DFT results

LaSn2TaO6 (lanthanum tin tantalum oxide) (C2/m, monoclinic); GGA-PBE (remark: doubtful: it includes the strain energy of another functional's geometry); ΔH_f: -2.26 eV per atom